First-principles data

We ran scalar-relativistic PBE0 on an isolated pair of neutral Mg and Zr atoms (lowest electronic state found, head-on collision, by centre-of-mass energy) (remark: not checked against measurements) and found that its minimum approach distance at an energy of 1000 eV is 0.4976 Å and its minimum approach distance at an energy of 3000 eV is 0.3251 Å.
When a single gas-phase pair of neutral Na and S atoms (lowest-energy electronic solution found, head-on encounter, energy as ECM) is calculated with scalar-relativistic LDA (remark: not checked against measurements), the minimum approach distance at an energy of 1000 eV is 0.3716 Å and the minimum approach distance at an energy of 3000 eV is 0.2282 Å.
We ran scalar-relativistic PBE0 on a single gas-phase pair of neutral Mn and Mo atoms (lowest-energy electronic solution found, head-on encounter, energy as ECM) (remark: not checked against measurements) and found that its minimum approach distance at an energy of 1000 eV is 0.593 Å and its minimum approach distance at an energy of 3000 eV is 0.4118 Å.
When a single gas-phase pair of neutral Al and Co atoms (lowest-energy electronic solution found, head-on encounter, energy as ECM) is calculated with scalar-relativistic LDA (remark: not checked against measurements), the minimum approach distance at an energy of 1000 eV is 0.441 Å and the minimum approach distance at an energy of 3000 eV is 0.2923 Å.
When a single gas-phase pair of neutral Fe and Zr atoms (lowest-energy electronic solution found, head-on encounter, energy as ECM) is calculated with scalar-relativistic MP2 (remark: not checked against measurements; less sure, as one determinant describes the pair poorly; far from CCSD(T), as second order isn't enough), the minimum approach distance at an energy of 1 eV is 1.379 Å, the minimum approach distance at an energy of 3 eV is 1.355 Å, the minimum approach distance at an energy of 10 eV is 1.288 Å and the minimum approach distance at an energy of 30 eV is 1.172 Å.
When an isolated pair of neutral Mn and Zr atoms (lowest electronic state found, head-on collision, by centre-of-mass energy) is calculated with scalar-relativistic r²SCAN (remark: not checked against measurements), the minimum approach distance at an energy of 300 eV is 0.796 Å, the minimum approach distance at an energy of 1000 eV is 0.586 Å and the minimum approach distance at an energy of 3000 eV is 0.4058 Å.
When a single gas-phase pair of neutral Mg and Cr atoms (lowest-energy electronic solution found, head-on encounter, energy as ECM) is calculated with scalar-relativistic CCSD(T) (remark: not checked against measurements), the minimum approach distance at an energy of 1000 eV is 0.4223 Å and the minimum approach distance at an energy of 3000 eV is 0.2726 Å.
When a single gas-phase pair of neutral Br and Tc atoms (lowest-energy electronic solution found, head-on encounter, energy as ECM) is calculated with scalar-relativistic PBE0 (remark: not checked against measurements), the minimum approach distance at an energy of 1 eV is 1.827 Å, the minimum approach distance at an energy of 3 eV is 1.755 Å, the minimum approach distance at an energy of 10 eV is 1.604 Å, the minimum approach distance at an energy of 30 eV is 1.395 Å, the minimum approach distance at an energy of 100 eV is 1.131 Å and the minimum approach distance at an energy of 300 eV is 0.887 Å.